Calculated properties

Task: estimate the PET-OMAD-S (machine-learned potential) result for orthorhombic SrHfCu8Ge2 (space group #65).
Answer: volume 15 Å³ per atom

Task: estimate the DFT (LDA) result for monoclinic Sn4SSeTe2 (space group #12).
Answer: volume 27 Å³ per atom

Task: estimate the DFT-PBEsol result for Fe2PtPdNi4 (space group Pmmm) (-2% biaxial strain in the (001) plane).
Answer: volume 12 Å³ per atom

Q: What does DFT-PBEsol give for Ta2NbW2C5 (space group C2/m) (-0.75% uniaxial strain along [001])?
A: The volume is 11 Å³ per atom.